Computed values

When CdZn₃Ge₂O₈ in R3̄m is calculated with AM05, the reciprocal of the direction-averaged inverse hole effective mass is 1.241 mₑ.
When KLaO2 in P63/mmc is calculated with WC (remark: doubtful), the reciprocal of the direction-averaged inverse hole effective mass is 1.762 mₑ.
When AlB2N2P in I-4m2 is calculated with mBJ, the reciprocal of the direction-averaged inverse hole effective mass is 0.489 mₑ.
When KAgPtF6 in P312 is calculated with DFT (LDA) (remark: doubtful: it relaxed to a cell whose proportions differ from the given one's by over 8%), the reciprocal of the direction-averaged inverse hole effective mass is 7.019 mₑ.
When Ba₂Ag₂SeTeH₂ in P4mm is calculated with MN12-L, the reciprocal of the direction-averaged inverse hole effective mass is 0.708 mₑ.
When LaAsO3 in R3m is calculated with DFT-PBEsol (remark: doubtful), the reciprocal of the direction-averaged inverse hole effective mass is 3.511 mₑ.
When YSc₂Ga₂N₅ in R3̄m is calculated with DFT (r2SCAN), the reciprocal of the direction-averaged inverse hole effective mass is 0.679 mₑ.
We ran DFT (r2SCAN) on Rb₂K₂HgP₂ in R3̄m and found that its reciprocal of the direction-averaged inverse hole effective mass is 1.868 mₑ.
We ran DFT-PBEsol on Ga₃AlSbAs₃ in Amm2 (remark: doubtful: the gap is so narrow that the bands may be inverted) and found that its reciprocal of the direction-averaged inverse hole effective mass is 0.066 mₑ.
When Cs3Nb2BiO9 in P-3m1 is calculated with DFT (r2SCAN) (remark: doubtful), the reciprocal of the direction-averaged inverse hole effective mass is 1.445 mₑ.
We ran r²SCAN+rVV10+SOC on PbCaS₂ in R3̄m and found that its reciprocal of the direction-averaged inverse hole effective mass is 0.313 mₑ.
We ran TM on Cs2AcLaSe3S in Pm and found that its reciprocal of the direction-averaged inverse hole effective mass is 0.680 mₑ and its enthalpy of mixing ΔH_mix from the P2/m end members Cs₂AcLaS₄ and Cs₂AcLaSe₄ is 5.153 meV/atom.
We ran DFT-PBEsol on RbKO in R-3m (remark: doubtful) and found that its reciprocal of the direction-averaged inverse hole effective mass is 3.503 mₑ.
When SnSc2Se4 in R-3m is calculated with r²SCAN+rVV10, the reciprocal of the direction-averaged inverse hole effective mass is 0.646 mₑ.
When Cd4HgTe5 in R3m is calculated with WC, the reciprocal of the direction-averaged inverse hole effective mass is 0.110 mₑ.
When InAlB2P4 in Pmm2 is calculated with DFT (LDA) (remark: doubtful: the gap is so narrow that the bands may be inverted), the reciprocal of the direction-averaged inverse hole effective mass is 0.386 mₑ.